Simulation summary

Calculations on Zn_Zr in m-zirconia (charge -1, spin 1/2, about C1 symmetry, nucleus: Zr with 7 O at 2.02 to 2.33 Å, 4.67 Å from the atom with the most spin) with r2SCAN on HSE06 geometries (remark: this charge is never the stable one; the isotropic part lacks core polarization; in a test radical the isotropic part was over 25% off the all-electron value) yield a b(⁹¹Zr) (axial hf coupling, A∥ = a + 2b) of -1.43 MHz.
With HSE06, we obtain for La_Zr in ordered Hf₀.₅Zr₀.₅O₂ in Pc, no. 7 (polar orthorhombic phase, Hf and Zr in alternate (001) planes, charge +1, spin 1, about C1 symmetry, nucleus: Zr with 7 O at 2.02 to 2.28 Å, 7.23 Å from the atom with the most spin) (remark: a lower, rearranged state exists; the defect's images may have set the spin's place; the isotropic part lacks core polarization) a b(⁹¹Zr) (axial hf coupling, A∥ = a + 2b) of -0.41 MHz.
With r2SCAN on HSE06 geometries, we obtain for the P_Si-N_O complex in tetragonal ZrSiO₄ (zirconium silicate) in I4₁/amd, no. 141 (charge -1, spin 1/2, about C1 symmetry, nucleus: Zr with 8 O at 2.20 to 2.32 Å, with the most spin) (remark: hardly checked against measurements for such a metal; this charge is never the stable one; the orbital term is left out, and may be large; the isotropic part lacks core polarization; in a test radical the isotropic part was over 25% off the all-electron value) a b(⁹¹Zr) (axial hf coupling, A∥ = a + 2b) of 21.0 MHz.
Calculations on the V_Al-Zr_Al complex in AlN (aluminum nitride) (charge +1, spin 3/2, about Cs symmetry, nucleus: Zr with 5 N at 1.96 to 2.93 Å, part of the defect, 4.45 Å from the atom with the most spin) with r2SCAN on HSE06 geometries (remark: the ground state is unsure; the isotropic part lacks core polarization; in a test radical the isotropic part was over 25% off the all-electron value) yield a b(⁹¹Zr) (axial hf coupling, A∥ = a + 2b) of -0.46 MHz.